DFT results

r2SCAN+rVV10 gives AlSiCN (space group Pmc2_1) a ΔEf of -0.8 eV atom⁻¹.